1. Sc-Au compound ScAu₄ (No. 12): r²SCAN (remark: doubtful: the average over energy may be far from the value at the Fermi level itself, and can even change the other way) mean density of states in a window of roughly ±0.4 eV centred on EF 0.267 states/eV per atom